Rh3 Sn1 in Pm$\bar{3}$m, Zn incorporated on the Sn sublattice ($\mathrm{Zn_{Sn}}$), 25% Zn by r2SCAN+SOC → DOS within ~0.4 eV of E$_{F}$ 1.032 states/eV per atom
Cu3 Pd3 Pt1 in R$\bar{3}$, (0001) slab, 8.7 Å film by GGA-PBEsol → surface energy σ 1.7 J m-2
Cu2AsSe2S in Cmc21 by PET-OMat-S (machine-learned potential) (remark: without LO-TO splitting) → highest phonon wavenumber at q = 0 (without LO–TO splitting) 331 1/cm
Ca1 Pb2 Te3 in Immm, (010) slab, 16.0 Å film by LDA (remark: doubtful: it includes the strain energy of another functional's geometry) → surface energy σ 0.3 J m-2
KRhSe2 in R-3m, (11-20) surface, 7.7 Å film by r²SCAN → calculated smallest direct gap 0.547 eV
Ge1 I2 in P6$_{3}$mc, Au incorporated on the Ge sublattice ($\mathrm{Au_{Ge}}$), 1 in 8 by SevenNet-l3i5 (machine-learned potential) (remark: doubtful: it includes the strain energy of another functional's geometry) → ΔE$_{sub}$ 1.1 eV
Cs2 F6 Mn1 Zn1 in Fm$\bar{3}$m, In incorporated on the Zn sublattice ($\mathrm{In_{Zn}}$), 1 in 4 by r2SCAN+rVV10 (remark: doubtful: the run may have ended in a false, metastable or unconverged electronic or spin state) → total magnetization of the cell 21 Bohr magnetons
Ba1 Cu1 Sc1 Te3 in Cmcm, neutral Sc self-interstitial ($\mathrm{Sc_{i}}$), 36-atom cell, from the pure elements by GGA-PBEsol → E$_{f}$ 1.6 eV
SrLaGa2 in P-1, neutral Ga interstitial, 32-atom cell, from the pure elements by vdW-DF-cx (remark: doubtful: it includes the strain energy of another functional's geometry) → E$_{f}$ 0.1 eV
Al1 As1, Fe incorporated on the Al sublattice ($\mathrm{Fe_{Al}}$), 1 in 27 by HSE → calculated max. energy gap near E$_{F}$ 1.811 eV, calculated gap between the highest occupied and lowest unoccupied levels 1.811 eV, total magnetization of the cell 5 Bohr magnetons, largest local spin magnetic moment μ$_{spin}$ 3.649 Bohr magnetons; vs experiment: undoped Al1 As1 (zincblende, F-43m): band gap = 2.15 eV (300 K, indirect, excitonic gap, photoluminescence)
ordered CdS$_{0.125}$Te$_{0.875}$ in Amm2, Se incorporated on the Te sublattice ($\mathrm{Se_{Te}}$) (site 4 of 4), 1 in 14 by DD-RSH-CAM → calculated max. energy gap near E$_{F}$ 1.602 eV, calculated gap between the highest occupied and lowest unoccupied levels 1.602 eV
Co1 Mg1 Ru1 Si1 in F$\bar{4}$3m, (110) slab, 10.3 Å film by HISS → electron work function 4.1 eV
Co2 Rh7 in P$\bar{3}$1m by HSE (remark: not the ground state) → magnetic moment per atom 1.3 μB per atom
Ag2 Al1 Cu1 Se4 in I$\bar{4}$, neutral Ag vacancy ($\mathrm{V_{Ag}}$) (site 1 of 2), 32-atom cell by PBEsol+DMFT → maximum dynamically screened moment of a d shell in the paramagnetic state 0.030 Bohr magnetons, largest instantaneous d-shell moment m$_{inst}$ 0.451 Bohr magnetons
ZrS2 in Fd-3m, (001) surface, 12.9 Å film by r²SCAN → electron affinity χ 5.3 eV
KNa2Au3As2 in R-3m by SG4 → elastic stiffness coefficient c$_{44}$ 17.92 GPa, Voigt-Reuss-Hill Poisson ratio ν$_{VRH}$ 0.297, polycrystalline longitudinal elastic wave velocity v$_{l}$ 2.764 km s⁻¹, transverse acoustic velocity v$_{T}$ in polycrystalline form 1.484 km s⁻¹, elastic Debye temperature θ$_{D}$ 172.5 K
Al1 Si1 Ta1 in P3$_{2}$12, (0001) slab, 9.0 Å film by GGA-PBEsol → DOS within ~0.2 eV of E$_{F}$ 0.596 states/eV per atom
Al2 As7 Ga4 In1 in R3m, neutral As vacancy ($\mathrm{V_{As}}$) (site 3 of 7), 42-atom cell by HSE (remark: doubtful) → total magnetization of the cell 0.500 Bohr magnetons, largest local spin magnetic moment μ$_{spin}$ 0.056 Bohr magnetons
Ag1 Cu1 In1 Sc1 in F$\bar{4}$3m, Pt incorporated on the Cu sublattice ($\mathrm{Pt_{Cu}}$), 1 in 8 by BEEF-vdW → DOS within ~0.4 eV of E$_{F}$ 0.413 states/eV per atom
Al1 Mo1 Ti2 in P4/mmm, neutral Al-on-Ti antisite defect ($\mathrm{Al_{Ti}}$), 32-atom cell, from the pure elements by MACE-MPA-0 (machine-learned potential) → E$_{f}$ 0.2 eV
Cs2 I6 Ta1 in Fm$\bar{3}$m, (111) slab, 19.7 Å film by LDA → electron work function 4.1 eV
As3 H1 Sr5 in P6$_{3}$/mcm by GW (G₀W₀@r2SCAN) → calculated max. energy gap near E$_{F}$ 1.546 eV, calculated gap between the highest occupied and lowest unoccupied levels 1.546 eV
gamma-Mg$_{2}$SiO$_{4}$, Pt incorporated on the Si sublattice ($\mathrm{Pt_{Si}}$), 1 in 8 by PBEsol+U → total magnetization of the cell 1.999 Bohr magnetons, largest local spin magnetic moment μ$_{spin}$ 1.064 Bohr magnetons
Ga2 Lu1 Ni1 in Cmcm by HSE → DOS within ~0.4 eV of E$_{F}$ 0.304 states/eV per atom
Hg3 S4 Sn1 in I$\bar{4}$2m, In incorporated on the Sn sublattice ($\mathrm{In_{Sn}}$), 1 in 4 by HSE → calculated max. energy gap near E$_{F}$ 0.594 eV, calculated gap between the highest occupied and lowest unoccupied levels 0.000 eV
As5 B6 Sb1 in Pm, Ga incorporated on the B sublattice ($\mathrm{Ga_{B}}$) (site 6 of 6), 1 in 24 by r2SCAN+D4 (remark: doubtful: it includes the strain energy of another functional's geometry) → ΔE$_{sub}$ 0.6 eV
Pd9ZnBi2 in P4/mmm, neutral Zn-on-Bi antisite, 24-atom cell by r²SCAN → DOS within ~0.4 eV of E$_{F}$ 0.650 states/eV per atom
Ni4 Rh5 in I4/mmm, (101) slab, 6.6 Å film by PBEsol+DMFT → maximum dynamically screened moment of a d shell in the paramagnetic state 0.350 Bohr magnetons, largest instantaneous d-shell moment m$_{inst}$ 1.305 Bohr magnetons, mass enhancement factor 1.715
Ga2 Ge1 O5 in Pnnm, Ta incorporated on the Ge sublattice ($\mathrm{Ta_{Ge}}$), 1 in 4 by r²SCAN → ΔE$_{sub}$ -1.4 eV
La3 O6 Sc1 in Amm2, (010) slab, 18.7 Å film by HSE → calculated energy band gap 4.1 eV
B3 Hf2 in Cmcm, (100) slab, 5.2 Å film by HSE (remark: doubtful: it includes the strain energy of another functional's geometry) → surface energy σ 3.8 J m-2
ordered PdSe$_{0.5}$S$_{1.5}$ in Pc, two-dimensional structure, 2 layers by EV93 → VBM depth below vacuum 4.6 eV